r2SCAN+rVV10 gives Cl6Cs5In (space group #12) a conduction-band density-of-states effective mass of 1.9 m₀, a conduction-band effective DOS at 300 K of 6.8e+19 per cm³, an energy offset of the second conduction band from the first of 0.13 eV, a hole mass of 9.0 m₀, a density of states effective mass of holes of 12 m₀ and a N_v at 300 K of 9.9e+20 per cm³.